Simulation summary

Calculations on CO2 in P42/mnm with optPBE-vdW yield an electron effective mass m* of 0.73 m0.

Calculations on trigonal ReRb2F6 in P-3m1 (with the lattice vectors of K2ReF6) with DFT (PBEsol) yield a mean nearest-neighbour distance of 2.140 Å and a ⟨d⟩ from the Rb site to its 12 NNs of 2.893 Å.

With PBEsol+DMFT, we obtain for tetragonal AlZnCo4Ti2 in P4/mmm a maximum PM-phase persistent d-shell moment of 0.148 Bohr magnetons, a largest instantaneous d-electron local moment of 1.620 Bohr magnetons and a quasi-particle mass in units of the bare band mass of 1.335.

With DFT (r2SCAN), we obtain for orthorhombic Ti3Nb2ZrGe2Si in Amm2 (-2.4% (010) biaxial strain) an a-axis length of 3.571 Å, a b-axis length of 12.19 Å, a lattice constant c of 6.713 Å, a density of 6.751 g/cm³, a mean nearest-neighbour distance of 2.594 Å and a shortest center-to-vertex distance in the Ge coordination polyhedron of 2.621 Å.

With SCAN, we obtain for La3RuSn in Pm-3m (at 1 GPa) an average DOS within approximately ±0.2 eV of the Fermi level of 0.509 states/eV per atom.

Calculations on Cr2NbWN4 in P3m1 (+0.8% biaxial strain in the (0001) plane) with PBEsol+DMFT yield a maximum PM-phase persistent d-shell moment of 0.574 Bohr magnetons, a largest instantaneous d-electron local moment of 2.027 Bohr magnetons and a quasi-particle mass in units of the bare band mass of 1.324.

With DFT (PBEsol), we obtain for Mg3Y3PtAgAl in P-6 a R at 589 nm of 61.14 %, a 589 nm refractive index of 2.270, an absorption index k at 589 nm of 3.560, a 193 nm refractive index of 0.925 and an absorption index k at 193 nm of 1.937.

Calculations on TiZrCN in R3m (-1.6% uniaxial strain along [1-100]) with DFT (r2SCAN) yield an average DOS within approximately ±0.2 eV of the Fermi level of 0.292 states/eV per atom, an average electron speed at the Fermi level of 6.802 10⁵ m/s, a total energy per atom referenced to zero strain of 4.051 meV atom⁻¹ and a tension-positive uniaxial stress of -7.188 GPa.